When the recoil ejection of HfF from the surface of originally bare monoclinic HfO2(-111) to which HF has been added at 0.8 per nm² (outward-normal kick to the whole HfF group incl. shared ligands, 6 Hf-O and 1 F-Hf bonds to the surface, Hf 1.71 Å below the highest atom, 1.31 nm² cell, 0 K, one trajectory, 16.88 eV recoil) is calculated with r2SCAN molecular dynamics (remark: may be off, as the trajectory didn't conserve energy well), the ejection angle from the surface normal as the HfFO(OH) clears the surface is 65 deg, the in-plane centre-of-mass kinetic energy of the HfFO(OH) group as it comes free is 1.41 eV, the kinetic energy of the HfFO(OH) group about its centre of mass as it comes free is 0.76 eV, the kinetic energy Ek of the slab as the HfFO(OH) comes free of the surface is 2.32 eV and the Δr_max of the slab atoms as the ejected HfFO(OH) comes clear is 0.79 Å.